Calculated properties

| compound | system | method | remark | Arrhenius Ea of defect diffusivity D, charge +1, 100–400 °C [eV] | lg(D0 / cm² s⁻¹), charge state +1, Arrhenius fit over 100–400 °C |
|---|---|---|---|---|---|
| H interstitial in amorphous Ga-Zn-O (Ga:Zn = 1:2) | 156-atom cell, configuration 6 | HSE06 + transition-state theory with r2SCAN prefactors | a learned potential made the glass; the activation energy is too high, to judge by measurements | 1.03 | -1.4 |
| interstitial H in amorphous In-W oxide (In:W = 5:1) | 165-atom sample no. 3 | HSE06 (relaxed in HSE06) + transition-state theory with r2SCAN prefactors | a learned potential made the glass; the activation energy is too high, to judge by measurements on In-Ga-Zn oxides | 1.11 | -1.7 |
| H interstitial in 1:1:1 (In:Ga:Mg) amorphous In-Ga-Mg oxide | 154-atom cell, configuration 6 | HSE06 (relaxed in HSE06) + transition-state theory with r2SCAN prefactors | a learned potential made the glass; the activation energy is too high, to judge by measurements on In-Ga-Zn oxides | 1.22 | -1.2 |
| H interstitial in 3:1:2 (In:Si:Zn) amorphous In-Si-Zn oxide | 145-atom cell, configuration 2 | r2SCAN + transition-state theory | a learned potential made the glass; the activation energy is too high, to judge by measurements on In-Ga-Zn oxides | 1.20 | -2.0 |